Simulation summary

Measurements on S (orthorhombic (rhombic), Fddd) at ambient pressure find a highest zone-centre phonon of 473 cm⁻¹ (polycrystal, 300 K, Raman-active Ag internal mode, Raman scattering).
Task: estimate the HSE06+D3 result for S in Cmme (at 4 GPa) (remark: without LO-TO splitting).
Answer: highest-frequency Γ mode without LO–TO splitting 787 1/cm

Task: estimate the r2SCAN result for Ta1 W3 in Immm.
Answer: distance from Ta to its farthest first-shell neighbor 2.795 Å